Computed values

When vanadium at the Al position in wurtzite AlN [#186] (charge +1, spin 1/2, about Cs symmetry, nucleus: Al with 4 N at 1.87 to 1.92 Å, 3.15 Å from the atom with the most spin, mean of 2 alike) is calculated with DD-PBE0 on HSE06 geometries (remark: sensitive to the k-mesh; the isotropic part lacks core polarization), the isotropic component of the aluminum-27 hyperfine interaction is 12.5 MHz and the axial part b of the aluminum-27 hyperfine interaction (A∥ = A_iso + 2b) is 1.28 MHz.